First-principles data

C on O's site in monoclinic ZrO2 (P21/c) (on the O site with 4 Zr neighbours at a mean 2.21 Å, net spin 1 μB at charge -1 and 0 μB at charge -2) was studied in DFT-r2SCAN (remark: one charge is never the lowest (negative U); the host also self-traps holes; such barriers missed their lab check, and real ones can be far lower), where its Marcus activation energy for hole capture by the defect in charge state -2 equals 0.45 eV. Within DFT-r2SCAN, an O atom (bonded to 2 In and 2 Zn; 3.34 Å from the defect) at an O vacancy (charge +2; the missing O was bonded to 1 In, 1 Ga and 2 Zn; nearest metals Zn at 1.9 Å, Zn at 2.2 Å, Ga at 2.4 Å, In at 2.6 Å and Zn at 3.1 Å) in a-InGaZnO (In:Ga:Zn = 5:1:6) (remark: such values missed their lab check; a learned potential made the glass; the sign means little, as η is near 1) is found to have a NQCC C_Q for ¹⁷O of -3.24 MHz and an electric field gradient asymmetry parameter of 0.98. A Ga atom (bonded to 5 O at 1.88 to 2.03 Å) in In-Ga-O in the amorphous phase (In:Ga at. ratio 1:2) (defect-free, quenched sample 5) was studied in DFT-r2SCAN (remark: such values missed their lab check; a learned potential made the glass), where its C_Q (e²qQ/h) of ⁷¹Ga equals -14.3 MHz and its electric field gradient asymmetry parameter equals 0.34. the reaction AlH3(N(CH3)3)* → AlH2(N(CH3)3)* + H* on Rh(111) precovered with 11.9 Al per nm² (1.01 nm² cell) was studied in r2SCAN+rVV10//rev-vdW-DF2 (remark: the same calculation in rev-vdW-DF2 missed its lab check on clean surfaces' barriers; the barrier may be too high, as the path starts above the reactants' lowest state; the surface itself rearranges; the layer rearranges into a higher form than its reference, and a lower one may exist; the search may have missed a lower arrangement of the layer; the slab's lower magnetic state isn't used), where its activation barrier relative to the adsorbed reactant equals 0.08 eV, its ETS relative to the gas-phase reactant equals -2.03 eV and its ΔETS relative to the clean surface (gas-phase reference for both) equals 2.57 eV. solid Fe(C12H20P)2 (C12H20P has SMILES CCc1[p-]c(CC)c(CC)c1CC) (molecular crystal, space group C2/c, 4 formula units per primitive cell) was studied in rev-vdW-DF2 (remark: this method missed its lab check on differences between like compounds; this functional's sublimation energies depend on the pseudopotentials), where its energy of sublimation in the static-lattice approximation equals 153.7 kJ/mol, its approximate solid-to-gas enthalpy change at 298 K (static energy change − 2RT) equals 148.7 kJ/mol, its ΔE (crystal → unrelaxed gas-phase molecules) equals 157.3 kJ/mol and its energy change on relaxing an isolated molecule from its crystal geometry equals -3.6 kJ/mol. Within HSE06 on r2SCAN geometries, an O atom (bonded to 1 Ga and 3 Zn at 1.87 to 2.05 Å) in a-InGaZnO (In:Ga:Zn = 1:3:6) (defect-free, quenched sample 8) (remark: such values missed their lab check; a learned potential made the glass) is found to have a NQCC C_Q for ¹⁷O of 2.49 MHz. Within DFT-PBEsol, Pd_2 cluster on the bare TiSi2(001) surface of the C54 phase (lowest form found, including any reaction with the surface) (remark: the same calculation in r2SCAN+rVV10 missed its lab check; may include a change of the surface itself; it reacts with the surface, and a lower structure may well be missing; the thin slab distorts; the surface is metastable, as it has a lower form) is found to have a −E_form per atom of the adsorbed cluster, relative to isolated adatoms (positive = stable) of -0.27 eV, an energy per metal atom referenced to the bulk phase of the metal of -0.73 eV and a mean adsorption energy per atom relative to free atoms (positive = exothermic) of 5.17 eV. a short-circuited MoN(0001)/Zn0.67Mg0.33O(0001)/MoN(0001) capacitor with a wurtzite film and Mo-terminated electrodes (8 cation planes thick, ordered alloy with zigzag chains of the rarer cation, NiAs-type MoN strained to fit the film, single domain) was studied in r2SCAN+rVV10 (remark: the same calculation in HSE06 missed its lab check; an interface reacted; carriers spilled into the film in r2SCAN+rVV10, so barriers and fields reflect a pinned band edge, not the interface), where its electron injection barrier at the electrode from which the polarization points away equals -0.43 eV, its electron SBH at the interface on the head side of the polarization vector equals -0.82 eV, its p-type SBH (polarization away from the interface) equals 2.58 eV and its hole injection barrier at the electrode to which the polarization points equals 2.97 eV. Within r2SCAN ΔSCF on r2SCAN+rVV10 geometries, a C atom (in C4H10AlO; bonded to 3 H and C; one of 2 alike) of the adsorbed product of the step O-H* + AlMe2(OiPr) → O-AlMe(OiPr)* + CH4 on hydroxylated m-HfO2(-111) with 2.3 terminal OH, 2.3 bridging OH and 2.3 H2O per nm² (coverage 0.76 per nm²) (remark: its lab check passed, but had no case like this; the product may have lower forms) is found to have a C 1s binding energy (referenced to the vacuum level of the adsorbate-free surface, calibrated to one measured line) of 289.66 eV. Within PBEsol on HSE06 geometries, a defect pair of aluminum-site hafnium and aluminum-site magnesium in w-aluminum nitride (charge +1, spin 1/2, about Cs symmetry, nucleus: N with 4 Al at 1.89 to 1.90 Å, 2.89 Å from the atom with the most spin) is found to have an isotropic ¹⁴N hfcc of 1.53 MHz, a ¹⁴N anisotropic hyperfine constant b (A∥ = a + 2b) of 3.41 MHz, a quadrupolar coupling constant CQ for nitrogen-14 of 0.41 MHz and a spin-up minus spin-down electron count in the atom's Voronoi cell of 0.065 electrons. Within ωB97M-V/C-PCM//B3LYP-D4, the conversion of SiF3(NHCH3) and HF to CH3(NH2) and SiF4 in an aqueous medium (undissociated molecules at 1 mol/L in pure water, no explicit solvent) (remark: checked against only a few measurements) is found to have a ΔG of reaction (25 °C) of -48.2 kJ/mol. Within harmonic transition-state theory on optB88-vdW//rev-vdW-DF2, SiBrCH3* → SiCH3* + Br* on Si-terminated ZrSi2(021) (c < a < b) (remark: the same calculation in rev-vdW-DF2 missed its lab check on barriers) is found to have a log10 kf(200 °C) in s⁻¹ of 10.3, a log10 kf(300 °C) in s⁻¹ of 10.7, a log10 kf(400 °C) in s⁻¹ of 11.0 and a lg(k_rev/s⁻¹) at 300 °C, site-normalised, unit coverages of 4.1. A surface Pt atom (bonded to 9 Pt, and to Si of the adsorbate; 0.1 Å above the adsorbate-free surface's top heavy atom) beside reacted SiH4 (split into SiH (on Pt) and 3 × H (on Pt)) on adsorbate-free Pt (111) facet (coverage 0.94 per nm²) was studied in r2SCAN+rVV10 (remark: other products may be lower), where its lower end of the Pt–Pt bond-length range equals 2.69 Å, its longest Pt-Pt bond distance equals 2.89 Å and its bond length between surface Pt and adsorbate Si equals 2.27 Å. Within HSE06 ΔSCF on r2SCAN+rVV10 geometries, an N atom (in C4H13N2OSn; bonded to 2 C and Sn, and to Ga of the surface) of the adsorbed product of the step O-Sn(NMe2)3* + H2O → O-Sn(NMe2)2(OH)* + HNMe2 (earlier: Sn(NMe2)4 binds at O-H and loses NMe2 as HNMe2) on hydroxyl-covered β-Ga2O3(010) slab with 5.8 terminal and 5.8 bridging OH per nm² of surface (coverage 0.73 per nm²) (remark: not checked against measurements; the product may have lower forms) is found to have a N 1s binding energy shift with respect to N bound to 2 C and one Sn in gas-phase TDMASn of 0.47 eV. Within DFT-r2SCAN, an O atom (bonded to 3 In and 1 Zn; 3.85 Å from the defect) at interstitial H (charge -1; as a hydroxyl; nearest metals Zn at 2.5 Å, In at 2.5 Å, Zn at 2.6 Å, In at 2.7 Å and Zn at 2.7 Å) in In-Zn-O in the amorphous phase (In:Zn at. ratio 1:3) (remark: not checked against measurements; a learned potential made the glass; it may ionize in a larger cell; metals trap two of the electrons, and in HSE06 such forms are almost never as stable as charge +1; without the cell's charged background, about 0.2 eV higher per unit of positive charge; with the core hole its sign may differ) is found to have an O 1s BE shift (initial state only) vs. mean O BE of the defect-free film of 0.00 eV and an O 1s BE shift (initial state only, same atom, defective minus pristine) of -0.09 eV. Within DFT-r2SCAN, an In atom (bonded to 6 O; 3.83 Å from the defect) at interstitial H (charge -1; as H on metal; nearest metals Ga at 1.6 Å, In at 2.3 Å, In at 2.9 Å, In at 3.5 Å and In at 3.6 Å) in In-Ga-O in the amorphous phase (In:Ga at. ratio 2:1) (remark: such values missed their lab check, which had only other elements; a learned potential made the glass; usually not the lowest form at this charge; includes a lasting rearrangement of the glass) is found to have a ¹¹⁵In nuclear quadrupole coupling constant (C_Q) of 187 MHz and an electric field gradient asymmetry parameter of 0.76. An In atom (bonded to 5 O; to 6 O without the defect; 2.25 Å from the defect) at an O vacancy (charge +2; the missing O was bonded to 3 In; nearest metals In at 2.3 Å, In at 2.3 Å, In at 2.6 Å, In at 3.0 Å and In at 3.5 Å) in amorphous In2O3 was studied in DFT-r2SCAN (remark: such values missed their lab check, which had only other elements; a learned potential made the glass; includes a lasting rearrangement of the glass), where its ¹¹⁵In nuclear quadrupole coupling constant (C_Q) equals 314 MHz and its electric field gradient asymmetry parameter equals 0.78. the gas-phase dissociative electron attachment e⁻ + SeCl(OSiMe3) → SeCl + OSiMe3⁻ was studied in PBE0-D3(BJ)//ωB97X-D3(BJ) (remark: not checked against measurements), where its thermochemical reaction threshold ΔE(0 K) equals 0.02 eV. The etch step CF4(g) → CF3 (on 3 Mo) + F (on 1 Mo) (CF4 breaking its C-F bond) on clean (001) facet of β-Mo2N (1.44 nm² cell) was studied in transition-state theory on RPBE//r2SCAN+rVV10 (remark: not checked against measurements; its electronic state is in doubt; r2SCAN+rVV10's magnetism here may be an artefact; the surface is metastable, as it has a lower form), where its log10 of the rate per empty site in s⁻¹ for gas-phase reactant at 1 Torr crossing the barrier at 25 °C equals -17.5, its log10 of the rate per empty site in s⁻¹ for gas-phase reactant at 1 Torr crossing the barrier at 250 °C equals -8.5 and its log10 of the rate per empty site in s⁻¹ for gas-phase reactant at 1 Torr crossing the barrier at 600 °C equals -3.5. Fe migration by the vacancy mechanism in TaN (P-6m2) (on Ta's site, paired with a vacancy of Ta, rich limits set by the pure elements or spontaneous vacancies, ignoring other compounds) was studied in optB86b-vdW on r2SCAN geometries (remark: the same calculation in r2SCAN missed its lab check; diffusion in real samples may be far faster), where its activation energy of diffusion with equilibrium vacancies, Ta-rich equals 6.44 eV and its activation energy of diffusion with equilibrium vacancies, N-rich equals 3.77 eV. The reaction Si-O + HBr → Si-Br + H-O of one molecule with one Si-O bond in B- and P-doped silica glass with B:P:Si = 3:2:14 (simulated as Si28B6P4O75) (at one 1.62 Å bond picked as typical, with the attacked Si bonded to 4 O, and the leaving O to 2 Si at an angle of 142° to the bond) was studied in r2SCAN+rVV10 (remark: the glass is a bond-switching model), where its ΔE_ZPE (free gas + empty glass → pre-reactive complex) equals 0.05 eV. Within LAK on r2SCAN geometries, an H atom (neighbours Zn at 1.74 Å (which has 3 O), Zn at 1.81 Å (2 O); nearest O at 2.68 and 2.83 Å) at an O vacancy holding one H (charge -1; as H on metal; the missing O was bonded to 1 Ga and 3 Zn; nearest metals Zn at 1.3 Å, Ga at 1.7 Å, Zn at 2.0 Å, Zn at 2.1 Å and Zn at 3.2 Å) in Ga-Zn-O in the amorphous phase (Ga:Zn at. ratio 1:2) (remark: such values missed their lab check, which had only other elements; a learned potential made the glass; it may ionize in a larger cell; metals trap two of the electrons, and in HSE06 such forms are almost never as stable as charge +1) is found to have a ²H quadrupole coupling constant C_Q of -0.029 MHz and an electric field gradient asymmetry parameter of 0.61. an O vacancy with added H near the interface of Al2O3 on GaN(0001) (1.1 Å into the amorphous Al2O3 from interface 1, the Ga face, (0001), of GaN against Al2O3) was studied in DFT-HSE06 (remark: one site in one model; includes a wider rearrangement of the stack; a lower structure may be missing; not checked against measurements), where its H binding energy Eb (free-atom reference, positive if bound, EF at GaN midgap) equals 2.60 eV. Within rev-vdW-DF2, the reaction Al(N(CH3)2)* + H* → Al* + HN(CH3)2* on Al-terminated Ni2Al3(10-11) (remark: the saddle is only one stage's, and another may be higher; DFT didn't follow the whole path) is found to have a length of the breaking Al-N bond in the transition state of 1.91 Å, a N-H bond length in the transition state (forming bond) of 1.47 Å, a magnitude of the imaginary frequency at the transition state in the rigid-slab approximation of 1247 1/cm, a Bader charge on the adsorbate in the transition state (net) of -0.47 e and a zero-point energy correction to the forward activation energy of -0.05 eV. Within r2SCAN on HSE06 geometries, a defect pair of gallium-site tin and a zinc antisite on the gallium site in IGZO (InGaZnO4) (P2/m) (Ga and Zn ordered in rows, charge +1, spin 1/2, about C1 symmetry, nucleus: Ga with 5 O at 1.85 to 2.15 Å, 1.94 Å from the atom with the most spin) is found to have a CQ(⁶⁹Ga) of 14.5 MHz and a spin-up minus spin-down electron count in the atom's Voronoi cell of -0.008 electrons. A defect pair of hafnium-site lanthanum and hydrogen at an interstitial site in ordered Hf0.5Zr0.5O2 (Pc) (polar orthorhombic phase, Hf and Zr in alternate (001) planes, charge +1, spin 1/2, about C1 symmetry, nucleus: O with 1 O at 2.07 Å, 1 Hf at 2.09 Å, 1 Zr at 2.11 Å and 1 La at 2.31 Å, with the most spin) was studied in DFT-HSE06 (remark: a lower, rearranged state exists), where its ¹⁷O A_iso equals -60.3 MHz, its ¹⁷O anisotropic HFCC A_aniso (A∥ = A_iso + 2A_aniso) equals -85.5 MHz, its ¹⁷O NQCC equals -8.83 MHz, its asymmetry parameter η equals 0.38, its spin-up minus spin-down electron count in the atom's Voronoi cell equals 0.518 electrons and its l = 0 projected spin population in the atom's PAW sphere equals 0.011 electrons. The etch step (*O)2Si(OH)2 + H2O(g) → (*O)Si(OH)3 + *OH (H2O breaking the Si-O back bond; once the site has reacted with 1 H2O) on a-Si2N2O (1.7 NH2 nm⁻², 3.4 OH nm⁻², 3.4 NH nm⁻²) (at the Si that starts bonded to O at 1.60, O at 1.63, O at 1.63 and O at 1.63 Å, whose 1.60 Å bond breaks, 1.18 nm² cell) was studied in r2SCAN+rVV10 (remark: its edge-sharing tetrahedra may be unusually reactive; one patch of a glass that a learned potential made; one site of one small amorphous model; the surface is metastable, as it has a lower form), where its ΔZPE_rxn (separated reactants → product) equals 0.07 eV. Within PBEsol + defect scattering theory, a defect pair of oxygen at an interstitial site and a missing silicon atom in hafnium disilicide (HfSi2) (Cmcm) (vacancy on the 4c Si site whose nearest neighbor is Si at 2.58 Å) (remark: not checked against measurements) is found to have an average residual resistivity per at.% over crystal directions, dilute limit of 49.6 μΩ cm per at.%. Na on Cd's site next to a vacancy of Cd in zinc-blende CdTe (F-43m) (in its lowest form at each charge) was studied in DD-r2SCAN (remark: the pair may not be bound; not checked against measurements), where its relaxation volume in charge state -3 with the Fermi level at the valence band maximum equals -19.3 Å^3, its relaxation volume (charge state -3, electron reservoir at the CBM) equals -59.6 Å^3, its minimum dE_f/dε over defect orientations for biaxial tensile strain in the (001) plane, q = -3, EF at the VBM equals 31 meV/%, its (dE_f/dε_∥)_max over orientations, (001) biaxial strain, tension positive, q = -3, EF = E_VBM equals 37 meV/%, its minimum ∂E_form/∂ε over orientations, uniaxial tension along [110] with lateral relaxation, charge state -3, Fermi level at Ev equals 14 meV/% and its formation energy change per unit tensile strain under [110] uniaxial stress, highest value over orientations, q = -3, EF at the valence band maximum equals 19 meV/%. Within G0W0@ωB97X-D3(BJ)//ωB97X-D3(BJ), gaseous OsMe (name: methylosmium) (remark: not checked against measurements) is found to have a binding energy of the occupied level numbered 7 from the HOMO, degenerate sets counted once of 11.3 eV, a binding energy of the occupied level numbered 8 from the HOMO, degenerate sets counted once of 11.9 eV, a binding energy of the occupied level numbered 9 from the HOMO, degenerate sets counted once of 14.3 eV, a binding energy of the occupied level numbered 10 from the HOMO, degenerate sets counted once of 14.6 eV and a binding energy of the occupied level numbered 11 from the HOMO, degenerate sets counted once of 22.2 eV. Within r2SCAN on HSE06 geometries, a defect pair of boron-site carbon and a missing boron atom in c-boron nitride (charge -1, spin 1/2, about Cs symmetry, nucleus: B with 4 N at 1.48 to 1.60 Å, 3.05 Å from the atom with the most spin, mean of 2 alike) (remark: in a test radical the isotropic part was over 25% off the all-electron value) is found to have an a_iso(¹¹B) of -4.50 MHz and an A_dip(¹¹B) (A∥ = A_iso + 2A_dip) of 0.65 MHz. Within PBE0-D3(BJ)//ωB97X-D3(BJ), the gas-phase dissociative electron attachment e⁻ + SeH(NHtBu) → SeH⁻ + NHtBu (remark: not checked against measurements) is found to have a thermochemical reaction threshold ΔE(0 K) of 0.11 eV.